Computed values

potassium tin antimonide (KSnSb) in P63mc by r2SCAN -> enthalpy of formation -0.44 eV atom⁻¹